First-principles data

DFT-HSE06 gives cubic MgTi$_2$O$_4$ (-1% uniaxial strain along [001]) a density of states within about 0.4 eV of the Fermi level of 0.338 states/eV per atom, an energy relative to the unstrained cell of 0.444 meV/atom and a uniaxial stress, positive in tension of -1.279 GPa.